formula; symmetry; functional; ρph(300 K) along the best-conducting direction (r2SCAN) [uOhm cm]; ratio of the largest to the smallest principal resistivity calculated with r2SCAN; phonon contribution to the resistivity at 77 K (Ziman formula, r2SCAN meta-GGA) [uOhm cm]; temperature coefficient of resistivity (TCR) due to electron-phonon scattering at room temperature, calculated with r2SCAN [% per K]; Drude mean free time of electrons at room temperature from the r2SCAN functional [fs]; plasma energy ħω_p (r2SCAN) [eV]
Ti6Ge5 (titanium germanide); No. 72; DFT (r2SCAN); 89.18; 5.71; 23.20; 0.373; 6.7; 2.05